Simulation summary

| compound | symmetry | case | theory | remark | formation energy E$_{f}$ [eV] |
|---|---|---|---|---|---|
| Ba$_{3}$TiFe$_{2}$O$_{9}$ | P$\bar{3}$m1 | neutral lithium in an interstitial position, 30-atom cell, from the pure elements | hybrid DFT (HSE06) | doubtful: it includes the strain energy of another functional's geometry | -1.8 |
| CuAlSnSe$_{4}$ | Imma | neutral interstitial copper, 28-atom cell, from the pure elements | DFT (r2SCAN) | - | 0.6 |
| ordered W$_{0.25}$Mo$_{0.75}$Se$_{1.25}$Te$_{0.75}$ | Pm | neutral selenium vacancy defect (site 3 of 5), 24-atom cell, from the pure elements | hybrid DFT (HSE06) | doubtful: it includes the strain energy of another functional's geometry | 3.4 |
| BaCuPS$_{4}$ | I$\bar{4}$ | neutral copper vacancy defect, 28-atom cell, from the pure elements | DFT (r2SCAN) | - | 0.3 |
| Ta$_{5}$Mo$_{3}$ | P4/mmm | neutral molybdenum-on-tantalum antisite (site 3 of 3), 32-atom cell, Mo-rich | MACE-MPA-0 (machine-learned potential) | - | -0.2 |
| W$_{2}$Rh$_{3}$Zn | P4/mmm | neutral tungsten-on-zinc antisite, 24-atom cell, from the pure elements | r2SCAN+SOC | doubtful: it includes the strain energy of another functional's geometry | 1.3 |
| Sc$_{3}$Co$_{2}$Ga | P4/mmm | neutral scandium vacancy defect (13-fold site), 24-atom cell, from the pure elements | DFT (PBEsol) | - | 2.7 |
| ordered Cd$_{0.125}$Zn$_{0.875}$O | Pmm2 | neutral zinc vacancy defect (site 4 of 4), 32-atom cell, from the pure elements | r2SCAN+D3(BJ)-ATM | - | 6.2 |
| KOsF$_{6}$ | R$\bar{3}$ | neutral fluorine vacancy defect, 24-atom cell, from the pure elements | DFT (PBEsol) | - | 4.3 |
| Mg2CdZnTe4 | Pmm2 | neutral Te vacancy (next to 2 Cd and 2 Mg), 32-atom cell, from the pure elements | SG4 | - | 2.5 |
| Nb14WPt | Cmmm | neutral C interstitial, 32-atom cell, from the pure elements | hybrid DFT (HSE06) | doubtful: it includes the strain energy of another functional's geometry | -0.9 |
| ordered In$_{0.4}$Ga$_{0.6}$P | C2 | neutral interstitial phosphorus, 30-atom cell, from the pure elements | DFT (PBEsol) | - | 3.1 |